First-principles data

Task: estimate the HSE06+D3 result for WO(PO4)F [P-1].
Answer: theoretical band-gap energy 4.8 eV

Q: What does HSE06 give for K2S3O6 [Pnma]?
A: The theoretical band-gap energy is 5.1 eV.

Q: What does r2SCAN give for Co3NiSi4 [P21]?
A: The theoretical band-gap energy is 0.0 eV.

Task: estimate the r²SCAN+U result for Ni17Rh2O20 [P-1].
Answer: theoretical band-gap energy 1.7 eV